Simulation summary

Q: What does r2SCAN+U give for CoInB2O6 [R-3]?
A: The mean Bader charge (Co) is 1.62 e, the mean Bader charge (In) is 2.06 e, the mean Bader charge (B) is 2.42 e and the mean Bader charge (O) is -1.42 e.

Task: estimate the DFT (r2SCAN) result for ZrHfSc14 [Amm2].
Answer: mean Bader charge (Hf) -3.00 e and mean Bader charge (Zr) -2.21 e